Calculated properties

| Formula | Symmetry | Case | Method | Remark | Result |
|---|---|---|---|---|---|
| K₂ClF | P4/mmm, No. 123 | - | PET-MAD-S 1.6 (machine-learned potential) | - | elastic constant C44 8.95 GPa; Poisson's ratio (Hill) 0.260; polycrystalline longitudinal sound velocity 4.445 km s⁻¹; vt (polycrystal) 2.532 km s⁻¹; ΘD (elastic) 282.5 K |
| TiSSe | P3m1, No. 156 | - | PBE+D3(BJ) | - | average volume per atom 19.4 Å³ per atom |
| LaYO₃ | P3m1, No. 156 | - | optB88-vdW | - | calculated direct gap Eg,dir 4.403 eV |
| Ga₂PAs | P4̄m2, No. 115 | under biaxial strain of -0.5% in the (100) plane | GGA-PBEsol | doubtful | ⟨ε∞⟩ 11.97; direction-averaged n(0) 3.459 |